First-principles data

* am-SiO2 with 4.1 F per nm² of surface, ligand transfer F* + HI → I* + HF, which hands I to a top Si atom (originally bonded to 3 O and 1 F), simulation cell with a 1.45 nm² cross-section parallel to the surface: r2SCAN+rVV10 (remark: not checked against measurements; one patch of a glass that a learned potential made; the surface is metastable, as it has a lower form) adsorption energy before reaction (negative if bound) -0.30 eV, reaction energy (from the separated reactants to the separated products) 0.81 eV, reaction energy (from the separated reactants to the adsorbed products, before desorption) 0.59 eV, desorption energy of the gaseous product 0.22 eV